Calculated properties

Within HISS, monoclinic Ca₂LaBiO₆ (C2/m, No. 12) is found to have a computed E_gap of 3.79 eV.
Within SevenNet-l3i5 (machine-learned potential), Sc2Mn2Ni3Ru (Fmmm) is found to have a formation energy per atom of -0.32 eV atom⁻¹.